First-principles data

acetylacetone (enol) adsorbed on bare β-Ga2O3(010), undissociated, 0.73 molecules/nm² by r²SCAN+rVV10 (remark: the surface is metastable, as it has a lower form; at best metastable, as a reacted form is lower in r2SCAN+rVV10; a bond of the surface opens) -> d_min(C_ads-Ga_surf) 2.06 angstrom, d_min(O_ads-Ga_surf) 1.88 angstrom, d_min(C_ads-O_surf) 1.42 angstrom, shortest H-bond donated by the adsorbate (O–H···O, H···acceptor distance) 1.91 angstrom, maximum change in C–C bond length upon adsorption 0.186 angstrom, largest adsorption-induced change in C-O bond length 0.082 angstrom